[Al(OH)2(H2O)3]+ (solvent: water) (five-coordinate TBP, S = 0) was studied in B3LYP-D4/C-PCM with 12 explicit outer waters, where its mean aluminum–oxygen distance for coordinated OH⁻ equals 1.781 Å, its mean Al–O(H2O) bond length equals 1.913 Å, its ⟨nHB⟩ donated to outer-shell waters equals 6.5 and its average number of hydrogen bonds accepted from outer-sphere water molecules equals 3.5.